First-principles data

formula; space group; case; method; remark; result
amorphous oxide with a metal composition of In:Ga:Zn = 1:4:1; -; "Ga atom (bonded to 4 O; 3.75 Å from the defect) at interstitial H (charge +1; as a hydroxyl; nearest metals Ga at 2.4 Å, Zn at 2.5 Å, In at 2.6 Å, In at 2.8 Å and Zn at 3.4 Å)"; HSE06 on r2SCAN geometries; "such values missed their lab check; a learned potential made the glass; the sign means little, as η is near 1"; quadrupole coupling C_Q of ⁷¹Ga -17.6 MHz
a-Si3N4 surface model with 4.3 NH2 sites and 4.3 NH sites per nm²; -; etch step (*N)3Si(NH2) + HF(g) → (*N)3SiF + NH3(g) (HF replacing NH2, with a neighbouring group of the surface as the proton's relay), Si site, reactant r(Si-N) = 1.73, 1.73, 1.79, 1.79 Å, rupture of the 1.73 Å bond, A_cell = 1.16 nm²; transition-state theory on r2SCAN+rVV10; "this method missed its lab check on barriers; a higher saddle may lie on the way; its edge-sharing tetrahedra may be unusually reactive; one patch of a glass that a learned potential made; one site of one small amorphous model; the surface is metastable, as it has a lower form"; "log10 of the rate of crossing the barrier in s⁻¹ (from the gas at 1 Torr, per free site, 250 °C) -1.1; log10 of the rate of crossing the barrier in s⁻¹ (from the gas at 1 Torr, per free site, 600 °C) -0.1; log10 of the rate constant of crossing the barrier in s⁻¹ (from the adsorbed state, 25 °C) -9.6; log10 of the rate constant of crossing the barrier in s⁻¹ (from the adsorbed state, 250 °C) -0.5; log10 of the rate constant of crossing the barrier in s⁻¹ (from the adsorbed state, 600 °C) 4.3"
wurtzite AlN co-doped with Be (12.5% of cation sites) and Hf (12.5% of cation sites); -; zero pressure, single Al36Be6Hf6N48 SQS realization, lowest switching path found with all atoms free to move independently, 48 f.u.; r2SCAN meta-GGA; not checked against measurements; switching barrier 56.4 meV per formula unit
fluorine at the Σ17 (410)[001] symmetric tilt boundary in face-centered cubic copper; -; most stable interstitial site that displaces no host atom, one solute atom per 0.79 nm²; r2SCAN meta-GGA; this method missed its lab check; segregation energy from a substitutional site in bulk Cu (negative if bound) -0.84 eV
bare Ag(111); -; band of the antisymmetric C-H stretch of CH3 bonded to Si (6 modes per cell) at the reacting site after the step SiMe3(NMe2) → SiMe3* + NMe2*, 1.2 nm² cell; rev-vdW-DF2; the product may have lower forms; mean length of the stretching bonds 1.103 Å
amorphous indium-gallium oxide (1:5 In:Ga); -; "Ga atom (bonded to 5 O; 3.78 Å from the defect) at an O vacancy holding one H (charge +1; as H on metal; the missing O was bonded to 1 In and 2 Ga; nearest metals Ga at 1.7 Å, In at 2.1 Å, Ga at 2.3 Å, Ga at 3.2 Å and Ga at 3.4 Å)"; LAK on r2SCAN geometries; "such values missed their lab check; a learned potential made the glass"; quadrupole coupling C_Q of ⁷¹Ga 14.4 MHz
gaseous La(NHMe)3; -; name: tris(methylamido)lanthanum; ωB97X-D3(BJ); -; "La-N distance (center to ligand) 2.303 Å; N-La-N angle 120 degrees"
beta-Ga2O3; C2/m, monoclinic; calcium on the gallium site (Ca_Ga), charge +1, spin 1, on the Ga site with 6 O at a mean 2.00 Å, about C1 symmetry, nucleus: O with 2 Ga at 1.88 Å and 1 Ca at 2.24 Å, 3.45 Å from the atom with the most spin; HSE06 hybrid DFT; -; net p spin on the atom (in its PAW sphere) 0.479 electrons